DFT results

orthorhombic In4 Ni1 Sr1 (Cmcm) by SOGGA → density of states within about 0.4 eV of the Fermi level 0.421 states/eV per atom